DFT results

According to isotropic Eliashberg theory in PBEsol, Li2PtGe (F-43m) has a superconducting critical temperature T_c from the isotropic Eliashberg equations of 1.3 K. According to isotropic Eliashberg theory in PBEsol, Zr2NbCN2 (I4/mmm) has a superconducting critical temperature T_c from the isotropic Eliashberg equations of 5.3 K.